Q: What does r2SCAN give for Tb₂Ir₂Ge [C2/c]?
A: The K_0 is 128 GPa.

Q: What does r2SCAN, against HSE06's band edges give for the Feᵢ defect in Sn₃GeO₈ [Immm]?
A: The deepest defect level measured from the nearest band edge is 1.10 eV.

Task: estimate the r2SCANh result for Y₃Bi₈ScTa₄O₂₈ [P2/m].
Answer: calculated band gap in the presence of spin-orbit coupling 2.94 eV, ρ 8.35 g/cc and formation energy ΔE_cp relative to the most competing phases 67 meV atom⁻¹

Q: What does r2SCAN give for ZrTe₄ [P2₁/m] (elements: metals)?
A: The energy cost of the most favourable interchange of two atoms of different species is 2.09 eV.

Q: What does r2SCAN give for Sc2Os5B4 [Pbam]?
A: The magnetic moment per atom is 0.00 μB/atom.

Q: What does r2SCAN give for La₄Pd₈Pt₁₂Si₁₂H [Pm] (nonmagnetic calculation)?
A: The ρ is 10.88 g/cc, the cohesive energy E_c is 5.62 eV per atom and the total DOS at the Fermi energy is 0.278 per eV per atom.

Q: What does r2SCAN give for the (012) surface of MgB2O4 [P21/c]?
A: The E_surf is 1.18 J/m^2.

Q: What does r2SCAN give for Sc₄Pt₃Ga [R3m]?
A: The magnetic moment per atom is 0.00 μB/atom.

Task: estimate the RPBE result for Ni₆Si₂B(112̄1) [P6̄2m].
Answer: RPBE molecular adsorption energy of H₂S -0.50 eV

Task: estimate the r2SCAN result for the (001) surface of Ba5Ga4Se10 [Fmm2].
Answer: E_surf 0.36 J/m^2

Task: estimate the r2SCANh result for K₂CdO₂ [Pbcn].
Answer: calculated E_g^dir 2.62 eV, ρ 3.90 g/cc and formation energy ΔE_cp relative to the most competing phases -20 meV atom⁻¹

Task: estimate the r2SCAN result for HfTaGe [I4/mmm].
Answer: modulus of elasticity in shear 75 GPa and Young's modulus 196 GPa

Q: What does HSE06 give for Co₁₆Ge₇VO₃₂ [P4̄3m]?
A: The ΔH_f is -1.67 eV per atom.

Task: estimate the r2SCAN result for the (21-31) surface of Ho3ScO6 [R-3].
Answer: E_surf 1.44 J/m^2

Task: estimate the r2SCAN result for MnBe2Si [I-4m2].
Answer: volume per atom 9.8 Å^3/atom

Task: estimate the PBEsol result for Bi2Ru2O7 [Fd-3m].
Answer: K_0 194 GPa

Q: What does r2SCAN give for Zr4AuIn3 [P4/mmm]?
A: The calculated VBM–CBM gap is 0.00 eV.

Task: estimate the r2SCAN result for Mg₂HgZnTe₄ [I4̄2m].
Answer: modulus of elasticity in shear 16 GPa and Young's modulus 42 GPa

Task: estimate the r2SCAN result for Ag₂CuPS₄(112) [I4̄].
Answer: E_surf 0.37 J/m^2

Task: estimate the HSEsol result for Zn₈AlSi₇Sb₁₆ [I4̄].
Answer: ΔH_f -0.03 eV per atom

Task: estimate the r2SCAN result for Mn₁₂Ge₅ [R32] (remark: the magnetic order is undecided).
Answer: maximum local magnetic moment 3.72 Bohr magnetons, saturation magnetic polarisation J_s 0.65 T, unsigned degree of spin polarisation at E_F 19 % and min(E_non-FM) − E_FM -80 meV per magnetic atom

Q: What does r2SCAN give for the neutral V_Cu defect in CuAlTeS [Cc] (Cu-rich conditions)?
A: The formation enthalpy is 0.33 eV.

Q: What does r2SCAN+D4 give for AgHg₂F₃ [C2/m]?
A: The ΔH_f is -1.26 eV per atom.

Task: estimate the r2SCAN result for the (110) surface of Fe2VSi [Fm-3m].
Answer: E_vac − E_F 4.63 eV